Simulation summary

1. α-quartz SiO2 (P3221), interstitial Si, net spin 0 μB at charge +2 and 1 μB at charge +1, in a metastable form at charge +2: r2SCAN meta-GGA (remark: this method missed its lab check) (2+/1+) thermodynamic transition level above the valence band edge 2.75 eV, (2+/1+) thermodynamic transition level below the conduction band edge 3.86 eV
2. a-SiCN:H with 39 at.% H (modeled as Si36N22C28H54), reaction Si-H + H2 → Si-H + H2 of one molecule with one Si-H bond, at a representative 1.48 Å Si–H bond, with the attacked Si coordinated by 1 H, 1 N and 2 C, and the leaving H by 1 Si: r2SCAN on r2SCAN+rVV10 geometries (remark: the same calculation in r2SCAN+rVV10 missed its lab check on reaction energies; the glass is a bond-switching model; an exchange, so it measures only a rearrangement of the glass) E(reacted glass) + E(gas-phase by-product) − E(pristine glass) − E(gas-phase reactant) 0.00 eV
3. alpha-quartz GeO2 (P3121), Hf on Ge's site: r2SCAN meta-GGA (remark: this charge state isn't settled) nearest-neighbour distance d_NN of Hf (neighbour: O), charge +3 1.89 Å, off-center displacement of Hf (charge state +3) 1.31 Å, nearest-neighbour distance d_NN of Hf (neighbour: O), charge +1 1.90 Å, off-center displacement of Hf (charge state +1) 0.77 Å, nearest-neighbour distance d_NN of Hf (neighbour: O), charge 0 1.94 Å, off-center displacement of Hf (charge state 0) 0.12 Å
4. Si–O bond-breaking reaction of the OH⁻ anion with the titanium silicate cluster Si(OH)3-OTi(OH)3 in water, microsolvated by 3 extra waters, 1 mol/L etchant, associative route: B3LYP-D4/C-PCM (remark: this method missed its lab check; the metal has fewer neighbors than in many solids, so may react far more easily than its film; the metal may hold too few waters; forms with a further bridge, which can be much lower, were left out) free energy rise between the two structures that determine the ωB97M-V barrier (25 °C) 88.8 kJ mol⁻¹